Computed values

## ordered Mg<sub>0.125</sub>Zn<sub>0.875</sub>O (space group Cm), neutral oxygen-site vacancy (site 8 of 8), 32 atoms per supercell
DFT-r2SCAN results
average nearest-neighbor outward relaxation at the defect site: -0.173 angstrom
maximum host-atom displacement Δr<sub>max</sub>: 0.268 angstrom

## PdPtRuTa (space group Pmmm), neutral platinum on the tantalum site, 32 atoms per supercell
DFT-r2SCAN results
average nearest-neighbor outward relaxation at the defect site: 0.019 angstrom
maximum host-atom displacement Δr<sub>max</sub>: 0.044 angstrom

## laitakarite (Bi<sub>4</sub>Se<sub>2</sub>S), neutral bismuth on the selenium site, 28 atoms per supercell
r²SCAN+D3(BJ) results
average nearest-neighbor outward relaxation at the defect site: -0.009 angstrom
maximum host-atom displacement Δr<sub>max</sub>: 0.226 angstrom

## AuCs<sub>4</sub>Br<sub>3</sub> (space group Cmmm), neutral bromine-site vacancy (site 2 of 2), 32 atoms per supercell
DFT-HSE06 results
average nearest-neighbor outward relaxation at the defect site: 0.058 angstrom
maximum host-atom displacement Δr<sub>max</sub>: 0.076 angstrom

## ordered Rb<sub>0.4</sub>Na<sub>0.6</sub>Br (space group C2/m), neutral rubidium-site vacancy, 30 atoms per supercell
DFT-r2SCAN results
average nearest-neighbor outward relaxation at the defect site: 0.095 angstrom
maximum host-atom displacement Δr<sub>max</sub>: 0.129 angstrom

## ordered In<sub>0.5</sub>Al<sub>0.5</sub>P<sub>0.5</sub>As<sub>0.5</sub> (space group R3m), neutral aluminum on the arsenic site (next to 3 Al and 1 In), 32 atoms per supercell
DFT-r2SCAN results
average nearest-neighbor outward relaxation at the defect site: 0.067 angstrom
maximum host-atom displacement Δr<sub>max</sub>: 0.104 angstrom

## Al<sub>5</sub>PtTi (space group P4/mmm), neutral aluminum-site vacancy (11-fold site), 28 atoms per supercell
DFT-r2SCAN results
average nearest-neighbor outward relaxation at the defect site: -0.034 angstrom
maximum host-atom displacement Δr<sub>max</sub>: 0.156 angstrom

## SnIn<sub>6</sub>Ag<sub>12</sub> (space group R-3), neutral tin on the silver site (10-fold site), 38 atoms per supercell
DFT-r2SCAN results
average nearest-neighbor outward relaxation at the defect site: 0.077 angstrom
maximum host-atom displacement Δr<sub>max</sub>: 0.198 angstrom

## Rb2PtH4 (space group P42/mnm), neutral Rb vacancy, 56-atom cell
DFT-r2SCAN results
average nearest-neighbor outward relaxation at the defect site: 0.124 angstrom
maximum host-atom displacement Δr<sub>max</sub>: 0.165 angstrom

## SnTi<sub>3</sub>C (space group Cmcm), neutral titanium-site vacancy (15-fold site), 30 atoms per supercell
DFT-r2SCAN results
average nearest-neighbor outward relaxation at the defect site: 0.037 angstrom
maximum host-atom displacement Δr<sub>max</sub>: 0.080 angstrom

## Ga<sub>2</sub>FeRu<sub>4</sub>Mg (space group P4/mmm), neutral magnesium on the gallium site (8-fold site), 32 atoms per supercell
DFT-PBEsol results
remark: not the ground state
average nearest-neighbor outward relaxation at the defect site: 0.038 angstrom
maximum host-atom displacement Δr<sub>max</sub>: 0.038 angstrom

## CuIrSc<sub>2</sub> (space group P4/mmm), neutral scandium-site vacancy, 32 atoms per supercell
DFT-r2SCAN results
average nearest-neighbor outward relaxation at the defect site: 0.082 angstrom
maximum host-atom displacement Δr<sub>max</sub>: 0.184 angstrom

## InGaAl4As6 (space group Pm), neutral Ga-on-As antisite (site 5 of 6), 24-atom cell
DFT-r2SCAN results
average nearest-neighbor outward relaxation at the defect site: 0.050 angstrom
maximum host-atom displacement Δr<sub>max</sub>: 0.073 angstrom

## Si8C7Ge (space group F-43m), neutral Si-on-C antisite (site 1 of 2), 64-atom cell
DFT-r2SCAN results
average nearest-neighbor outward relaxation at the defect site: 0.275 angstrom
maximum host-atom displacement Δr<sub>max</sub>: 0.287 angstrom

## Sr2Mg6Sn3 (space group P31m), neutral Sn-on-Mg antisite (10-fold site), 33-atom cell
DFT-r2SCAN results
average nearest-neighbor outward relaxation at the defect site: 0.033 angstrom
maximum host-atom displacement Δr<sub>max</sub>: 0.084 angstrom

## In<sub>6</sub>P<sub>2</sub>AsSb<sub>3</sub> (space group Pmm2), neutral indium-site vacancy (site 2 of 6), 24 atoms per supercell
DFT-r2SCAN results
average nearest-neighbor outward relaxation at the defect site: -0.465 angstrom
maximum host-atom displacement Δr<sub>max</sub>: 1.208 angstrom

## Ca6ZnAl (space group C2/m), neutral Zn vacancy, 32-atom cell
DFT-r2SCAN results
average nearest-neighbor outward relaxation at the defect site: 0.033 angstrom
maximum host-atom displacement Δr<sub>max</sub>: 0.047 angstrom

## Ru4Rh3 (space group P63/m), neutral Rh vacancy, 28-atom cell
DFT-r2SCAN results
average nearest-neighbor outward relaxation at the defect site: -0.030 angstrom
maximum host-atom displacement Δr<sub>max</sub>: 0.058 angstrom

## TiCuAg<sub>2</sub>S<sub>4</sub> (space group I-42m), neutral silver-site vacancy, 40 atoms per supercell
DFT-r2SCAN results
average nearest-neighbor outward relaxation at the defect site: -0.040 angstrom
maximum host-atom displacement Δr<sub>max</sub>: 0.146 angstrom

## SnYb<sub>2</sub>Ge<sub>2</sub> (space group P4/mbm), neutral tin-site vacancy, 30 atoms per supercell
DFT-r2SCAN results
average nearest-neighbor outward relaxation at the defect site: -0.076 angstrom
maximum host-atom displacement Δr<sub>max</sub>: 0.118 angstrom

## ordered Hf<sub>0.6</sub>Ti<sub>0.4</sub>S<sub>0.4</sub>Se<sub>1.6</sub> (space group P3m1), neutral titanium-site vacancy (next to 6 Se), 45 atoms per supercell
r²SCAN+D3(BJ) results
average nearest-neighbor outward relaxation at the defect site: -0.183 angstrom
maximum host-atom displacement Δr<sub>max</sub>: 0.741 angstrom

## Ag2Cu2Al3 (space group R3m), neutral Ag vacancy (next to 9 Ag and 3 Cu), 28-atom cell
DFT-r2SCAN results
average nearest-neighbor outward relaxation at the defect site: -0.021 angstrom
maximum host-atom displacement Δr<sub>max</sub>: 0.057 angstrom

## NiCo<sub>3</sub>Fe<sub>4</sub> (space group Pmmm), neutral iron-site vacancy (next to 6 Co and 2 Ni), 32 atoms per supercell
DFT-r2SCAN results
average nearest-neighbor outward relaxation at the defect site: -0.014 angstrom
maximum host-atom displacement Δr<sub>max</sub>: 0.087 angstrom

## Cd7S3SeTe3 (space group R3m), neutral Te vacancy (site 1 of 3), 42-atom cell
DFT-r2SCAN results
average nearest-neighbor outward relaxation at the defect site: -0.444 angstrom
maximum host-atom displacement Δr<sub>max</sub>: 0.710 angstrom

## Ba2Sr7 (space group P-31m), neutral Ba-on-Sr antisite (next to 6 Ba and 6 Sr), 27-atom cell
DFT-r2SCAN results
average nearest-neighbor outward relaxation at the defect site: 0.024 angstrom
maximum host-atom displacement Δr<sub>max</sub>: 0.033 angstrom

## Mo<sub>3</sub>NbTi<sub>4</sub>C<sub>4</sub> (space group R3m), neutral titanium on the molybdenum site, 24 atoms per supercell
DFT-r2SCAN results
average nearest-neighbor outward relaxation at the defect site: -0.007 angstrom
maximum host-atom displacement Δr<sub>max</sub>: 0.036 angstrom

## MgSn2O3 (space group Pmmn), neutral Sn vacancy, 24-atom cell
r²SCAN+D3(BJ) results
average nearest-neighbor outward relaxation at the defect site: 0.162 angstrom
maximum host-atom displacement Δr<sub>max</sub>: 1.421 angstrom

## NiPd<sub>3</sub>Se<sub>4</sub> (space group P4<sub>2</sub>/m), neutral nickel-site vacancy, 32 atoms per supercell
DFT-r2SCAN results
average nearest-neighbor outward relaxation at the defect site: -0.010 angstrom
maximum host-atom displacement Δr<sub>max</sub>: 0.056 angstrom

## Sr3CaFe4O12 (space group P4/mmm), neutral Sr vacancy (site 2 of 3), 40-atom cell
DFT-r2SCAN results
average nearest-neighbor outward relaxation at the defect site: 0.053 angstrom
maximum host-atom displacement Δr<sub>max</sub>: 0.056 angstrom

## TaZr<sub>3</sub>N<sub>4</sub> (space group R-3m), neutral zirconium on the tantalum site, 32 atoms per supercell
DFT-r2SCAN results
average nearest-neighbor outward relaxation at the defect site: 0.049 angstrom
maximum host-atom displacement Δr<sub>max</sub>: 0.050 angstrom

## ScAu4Zn2Al (space group R-3m), neutral Al-on-Sc antisite, 32-atom cell
DFT-r2SCAN results
average nearest-neighbor outward relaxation at the defect site: -0.012 angstrom
maximum host-atom displacement Δr<sub>max</sub>: 0.176 angstrom

## Cs<sub>2</sub>AsTe<sub>3</sub> (space group P2<sub>1</sub>/c), neutral cesium-site vacancy (7-fold site), 24 atoms per supercell
DFT-r2SCAN results
average nearest-neighbor outward relaxation at the defect site: 0.039 angstrom
maximum host-atom displacement Δr<sub>max</sub>: 0.445 angstrom